Within HSE06-D3(BJ) on r2SCAN+rVV10 geometries, a parallel bilayer of H-WTe2 on GaS in AbbA AbA stacking (sites lettered from the bottom, anions in capitals, strained to a common lattice) (remark: not checked against measurements; sensitive to the layer spacing, which this method didn't relax) is found to have an energy relative to AbbA BcB stacking of 111.47 meV per unit cell.